Computed values

MnRh2S4 (Fd-3m)
functional: r2SCAN
Pugh's ductility index (B/G): 2.48
longitudinal elastic wave velocity (vl): 5.56 km/s
transverse elastic wave velocity vt: 2.85 km/s
Debye sound velocity vD: 3.19 km/s
TD: 363 K
κ_min: 0.91 W/m·K